DFT results

DFT (LDA) gives In$_{4}$NP$_{2}$Sb in No. 156 a theoretical band gap of 0.00 eV.